compound; symmetry; functional; remark; result
BaMn2PAs; I4mm; MACE-MPA-0 (machine-learned potential); without LO-TO splitting; highest-frequency Γ mode without LO–TO splitting 327 cm^-1
CaMn2O5; Pmmn; DFT-r2SCAN; not the ground state; E_form -2.27 eV per atom